Computed values

Task: estimate the HSE result for an N dangling bond (two Si back-bonds) carrying added F in the interface region of Si₃N₄ on polar GaN (2.7 Å from the Ga-face GaN (0001) interface (interface 1) into the amorphous Si₃N₄) (remark: one site in one model; the site was built around H, so may be tight; a lower structure may be missing; not checked against measurements).
Answer: binding energy (positive if bound) relative to a free F atom (Fermi level at the VBM of GaN) 1.40 eV